Calculated properties

Crystal & Case & Functional & Remark & Result \\
\hline
an As vacancy near the interface of pseudomorphic In0.5Ga0.5As on InP(001) & 0.8 Å into the In0.5Ga0.5As from interface 1, at a site bonded to 1 Ga + 3 In & HSE06 & one site in one model; one charge is only metastable; this method missed its lab check; includes rebonding & defect transition level above the valence band of In$_{0.5}$Ga$_{0.5}$As for charge +1 → 0, without lattice relaxation after the transition 0.97 eV; reorganization energy in the final charge state, q = +1 → 0 0.28 eV; defect transition level above the valence band of In$_{0.5}$Ga$_{0.5}$As for charge 0 → +1, without lattice relaxation after the transition 0.46 eV; reorganization energy in the final charge state, q = 0 → +1 0.23 eV; configuration-coordinate difference ΔQ between the +1 and 0 charge states 6.1 amu^½ Å \\
As vacancy in the interface region of Al$_2$O$_3$ on As-terminated In$_{0.5}$Ga$_{0.5}$As(001) & 1.1 Å into the In0.5Ga0.5As from interface 1, the upper As-terminated (001) face of In0.5Ga0.5As against Al2O3, at a site bonded to 1 Al + 1 Ga + 1 In & HSE06 & one site in one model; one charge is only metastable; not converged with the cell's size; this method missed its lab check; includes rebonding & defect transition level above the valence band of In$_{0.5}$Ga$_{0.5}$As for charge +2 → +1, without lattice relaxation after the transition 0.96 eV; reorganization energy in the final charge state, q = +2 → +1 1.16 eV; configuration-coordinate difference ΔQ between the +2 and +1 charge states 17.6 amu^½ Å \\